{"compound": "(001) K2IrO4 surface", "space_group": "C2/m", "system": "film 11.6 angstroms in thickness", "method": "r2SCAN", "magnetization M [μB per atom]": 0.14}
{"compound": "PbGe3Se4", "space_group": "Pm", "method": "rVV10", "mean atomic volume [Å3/atom]": 27.4}
{"compound": "(10-10) Pt3Cu2 surface", "space_group": "P-3m1", "system": "film 9.4 angstroms in thickness", "method": "PBEsol", "γ_surf [J/m2]": 2.28}
{"compound": "(11-20) LaNiO6I surface", "space_group": "P312", "system": "film 10.4 angstroms in thickness", "method": "r2SCAN", "γ_surf [J/m2]": 1.19}